Computed values

According to optB88-vdW//rev-vdW-DF2, the elementary step HCHO* → CH<sub>2</sub>* + O* on the Ru(0001) surface precovered by 3.1 Me-amd nm⁻² (1.59 nm² cell, Me-amd: N,N'-dimethylacetamidinate) (remark: the same calculation in rev-vdW-DF2 missed its lab check on clean surfaces' barriers) has a reaction barrier measured from the adsorbed reactant of 0.81 eV and a reverse reaction barrier with respect to separately adsorbed products of 1.92 eV.

According to RPBE//rev-vdW-DF2, the reaction Ir(CH2CHCHCH2)(Cp)* → Ir(cyclo[CCHCHCHCH])(CH2CHCHCH2)* + H* on Ir(211) precovered with 1.6 (Cp) per nm² (1.82 nm² cell) (remark: the barrier may be too high, as the path starts above the reactants' lowest state) has a reaction barrier measured from the adsorbed reactant of 1.95 eV, a transition-state energy referenced to the vapor-phase reactant of 0.48 eV and an E<sub>TS</sub>(covered) − E<sub>TS</sub>(clean), both relative to the gas phase of 1.97 eV.

At the RPBE//rev-vdW-DF2 level, the reaction Ni(EtCp)2* → Ni(EtCp)* + (EtCp)* on Ni/Si-terminated NiSi(111) precovered with 3.9 CH3 per nm² (slab area 1.54 × 10⁻¹⁴ cm² per cell) (remark: a lower path may have been missed; DFT didn't follow the whole path; the reactant is unbound in this method, so this means little) shows a reaction barrier measured from the adsorbed reactant of 1.65 eV.

At the RPBE//rev-vdW-DF2 level, the surface reaction Rh(CH<sub>2</sub>CHCH<sub>2</sub>)(CO)<sub>2</sub>_ads → Rh(CO)<sub>2</sub>_ads + CH<sub>2</sub>CHCH<sub>2</sub>_ads over Rh(100) (remark: it probably has a faster way to split) shows a reaction barrier measured from the adsorbed reactant of 0.14 eV and a transition-state energy referenced to the vapor-phase reactant of -1.58 eV.